Simulation summary

Calculations on SiTe in Cmc21 with r2SCAN and r2SCAN+rVV10 yield an electronic dielectric constant of 10.7, a lattice contribution to the permittivity ε_latt of 2.32, a refr. index of 3.27, a Δn of 0.463, a normal-incidence reflectivity from ε_∞ of 0.282 and an α_e of 10.4 Å³ per formula unit. With r2SCAN and r2SCAN+rVV10, we obtain for CaLaAsS in R3m an electronic dielectric constant of 8.05, a lattice contribution to the permittivity ε_latt of 11.6, a refr. index of 2.84, a Δn of 0.213, a normal-incidence reflectivity from ε_∞ of 0.229 and an α_e of 17.8 Å³ per formula unit. Calculations on SrYAl3O7 in Cmm2 with HSE06 hybrid DFT yield an electronic dielectric constant of 2.95, a refr. index of 1.72, a Δn of 0.026, a normal-incidence reflectivity from ε_∞ of 0.070 and an α_e of 14.6 Å³ per formula unit. Calculations on BiTaF8 in P21/m with HSE06 hybrid DFT yield an electronic dielectric constant of 2.47, a refr. index of 1.57, a Δn of 0.072, a normal-incidence reflectivity from ε_∞ of 0.050 and an α_e of 11.5 Å³ per formula unit. Calculations on SrMg3SiN4 in I41/a with HSE06 hybrid DFT yield an electronic dielectric constant of 4.50, a refr. index of 2.12, a Δn of 0.053, a normal-incidence reflectivity from ε_∞ of 0.129 and an α_e of 14.4 Å³ per formula unit. With r2SCAN+U and HSE06, we obtain for MnGe2F6 in P21/c an electronic dielectric constant of 2.46, a lattice contribution to the permittivity ε_latt of 3.60, a refr. index of 1.57, a Δn of 0.104, a normal-incidence reflectivity from ε_∞ of 0.049 and an α_e of 11.6 Å³ per formula unit. With r2SCAN and r2SCAN+rVV10, we obtain for BaZnOTe in P63mc an electronic dielectric constant of 5.72, a lattice contribution to the permittivity ε_latt of 6.09, a refr. index of 2.39, a Δn of 0.400, a normal-incidence reflectivity from ε_∞ of 0.168 and an α_e of 14.8 Å³ per formula unit. With HSE06 hybrid DFT, we obtain for Cu2MnHfS4 in I-42m an electronic dielectric constant of 6.41, a refr. index of 2.53, a Δn of 0.054, a normal-incidence reflectivity from ε_∞ of 0.188 and an α_e of 24.8 Å³ per formula unit. With r2SCAN and r2SCAN+rVV10, we obtain for C7H5NdO7S in P-1 an electronic dielectric constant of 3.04, a lattice contribution to the permittivity ε_latt of 2.70, a refr. index of 1.74, a Δn of 0.333, a normal-incidence reflectivity from ε_∞ of 0.073 and an α_e of 21.6 Å³ per formula unit. Calculations on Zn2In2S5 in P63mc with r2SCAN and r2SCAN+rVV10 yield an electronic dielectric constant of 7.28, a lattice contribution to the permittivity ε_latt of 5.14, a refr. index of 2.70, a Δn of 0.176, a normal-incidence reflectivity from ε_∞ of 0.211 and an α_e of 31.7 Å³ per formula unit. Calculations on CsPb(CO3)F in P-6m2 with HSE06 hybrid DFT yield an electronic dielectric constant of 3.02, a refr. index of 1.74, a Δn of 0.130, a normal-incidence reflectivity from ε_∞ of 0.073 and an α_e of 12.2 Å³ per formula unit. Calculations on CuMg2Co3O8 in R3m with HSE06 hybrid DFT yield an electronic dielectric constant of 10.2, a refr. index of 3.20, a Δn of 1.273, a normal-incidence reflectivity from ε_∞ of 0.274 and an α_e of 24.2 Å³ per formula unit. Calculations on LaAg(CO3)2 in C2/c with r2SCAN meta-GGA yield an electronic dielectric constant of 3.10, a lattice contribution to the permittivity ε_latt of 6.08, a refr. index of 1.76, a Δn of 0.160, a normal-incidence reflectivity from ε_∞ of 0.076 and an α_e of 13.5 Å³ per formula unit. Calculations on GeSi2As3 in C2/m with r2SCAN and r2SCAN+rVV10 yield an electronic dielectric constant of 10.2, a lattice contribution to the permittivity ε_latt of 0.66, a refr. index of 3.20, a Δn of 0.462, a normal-incidence reflectivity from ε_∞ of 0.274 and an α_e of 25.1 Å³ per formula unit. Calculations on Ca6Co3ScO12 in C2 with HSE06 hybrid DFT yield an electronic dielectric constant of 4.37, a refr. index of 2.09, a Δn of 0.268, a normal-incidence reflectivity from ε_∞ of 0.124 and an α_e of 31.5 Å³ per formula unit. Calculations on AlSbO3 in R-3 with HSE06 hybrid DFT yield an electronic dielectric constant of 3.54, a refr. index of 1.88, a Δn of 0.077, a normal-incidence reflectivity from ε_∞ of 0.094 and an α_e of 7.61 Å³ per formula unit. With HSE06 hybrid DFT, we obtain for BaCa2S3 in P-3m1 an electronic dielectric constant of 4.49, a refr. index of 2.12, a Δn of 0.016, a normal-incidence reflectivity from ε_∞ of 0.129 and an α_e of 19.9 Å³ per formula unit. With HSE06 hybrid DFT, we obtain for Ba3BN3 in P4/mmm an electronic dielectric constant of 5.13, a refr. index of 2.26, a Δn of 0.440, a normal-incidence reflectivity from ε_∞ of 0.150 and an α_e of 20.4 Å³ per formula unit. With r2SCAN meta-GGA, we obtain for Cu2HfSe3 in C2/m an electronic dielectric constant of 9.62, a lattice contribution to the permittivity ε_latt of 5.00, a refr. index of 3.10, a Δn of 0.399, a normal-incidence reflectivity from ε_∞ of 0.263 and an α_e of 22.2 Å³ per formula unit. With HSE06 hybrid DFT, we obtain for BaMo2(P2O7)2 in C2/c an electronic dielectric constant of 2.96, a refr. index of 1.72, a Δn of 0.030, a normal-incidence reflectivity from ε_∞ of 0.070 and an α_e of 26.3 Å³ per formula unit. Calculations on NbP2Se6 in P1 with r2SCAN+rVV10 and HSE06 yield an electronic dielectric constant of 8.39, a lattice contribution to the permittivity ε_latt of 4.57, a refr. index of 2.90, a Δn of 0.656, a normal-incidence reflectivity from ε_∞ of 0.237 and an α_e of 39.2 Å³ per formula unit. Calculations on BaTm2ZnO5 in Pnma with r2SCAN meta-GGA yield an electronic dielectric constant of 4.18, a lattice contribution to the permittivity ε_latt of 13.9, a refr. index of 2.04, a Δn of 0.017, a normal-incidence reflectivity from ε_∞ of 0.118 and an α_e of 14.7 Å³ per formula unit. With HSE06 hybrid DFT, we obtain for Cs2PbCl6 in Fm-3m an electronic dielectric constant of 3.07, a refr. index of 1.75, a Δn of 0.000, a normal-incidence reflectivity from ε_∞ of 0.075 and an α_e of 27.1 Å³ per formula unit. With HSE06 hybrid DFT, we obtain for LaMnF5 in C2/c an electronic dielectric constant of 2.13, a refr. index of 1.46, a Δn of 0.019, a normal-incidence reflectivity from ε_∞ of 0.035 and an α_e of 7.92 Å³ per formula unit.